Simulation summary

## Ta solute atom at the [001] symmetric tilt Σ5 (310) grain boundary in face-centred cubic Rh, A = 0.91 nm² per solute
DFT-PBEsol results
remark: the same calculation in r2SCAN missed its lab check
lowest segregation energy, referenced to a substitutional site in bulk Rh (negative values favour segregation): -0.22 eV

## Mg at the Rh/TiN coincidence phase boundary with (111) planes facing each other and Ti-terminated TiN, one solute atom per 1.00 nm², with TiN strained -0.4% and -0.4% to fit a 16:13 surface-cell match at 13.9° rotation
DFT-PBEsol results
remark: not checked against measurements; an idealized interface, with no sites tried inside the TiN
lowest segregation energy, referenced to a substitutional site in bulk Rh (negative values favour segregation): -0.15 eV

## Ni segregant at the coincidence interface between Rh(111) and β-Si3N4(0001), solute on an Rh site, 1.2 Å from the interface, 1.56 nm²/solute, 25:3 matched surface cells, rotated 30°, Si3N4 strained by 2%/2%
DFT (r2SCAN) results
remark: not checked against measurements; an idealized interface, with no sites tried inside the Si3N4
E_seg vs. substitutional solute in bulk Rh (E_seg < 0: segregation favored): -0.15 eV

## Si segregant at the Al-terminated Rh(111)/α-Al2O3(0001) coincidence interface, solute on an Rh site, 3.2 Å from the interface, 0.75 nm²/solute, 3:1 matched surface cells, rotated 30°, Al2O3 strained by -2.2%/-2.2%
DFT (r2SCAN) results
remark: not checked against measurements; an idealized interface, with no sites tried inside the Al2O3; the cell's two interfaces act on each other across the thin layer; the host has moments that may be an artifact
E_seg vs. substitutional solute in bulk Rh (E_seg < 0: segregation favored): -0.41 eV

## S at the Rh(111)/TaN(0001) coincidence interface with Ta-terminated WC-type TaN, solute occupying the most open Rh site, one per 1.00 nm², surface cells matched 16:13, rotated by 13.9°, TaN strained 1.5% and 1.5%
DFT (r2SCAN) results
remark: not checked against measurements; an idealized interface, with no sites tried inside the TaN
E_seg vs. substitutional solute in bulk Rh (E_seg < 0: segregation favored): -0.43 eV

## Si at the coincidence interface of Rh(111) with Si-terminated 3C-SiC(111), solute occupying the most open Rh site, one per 0.75 nm², surface cells matched 4:3, rotated by 30°, SiC strained 0.7% and 0.7%
DFT (r2SCAN) results
remark: not checked against measurements; an idealized interface, with no sites tried inside the SiC
E_seg vs. substitutional solute in bulk Rh (E_seg < 0: segregation favored): 0.16 eV

## interfacial W in the Rh(111)/SiO2(0001) coincidence interface (crystalline SiO2, α-quartz structure, O-terminated), one solute atom per 0.81 nm², with SiO2 strained -1.5% and -1.5% to fit a 13:4 surface-cell match at 13.9° rotation
RPBE results
remark: not checked against measurements; an idealized interface, with no sites tried inside the SiO2
lowest segregation energy, referenced to a substitutional site in bulk Rh (negative values favour segregation): -1.04 eV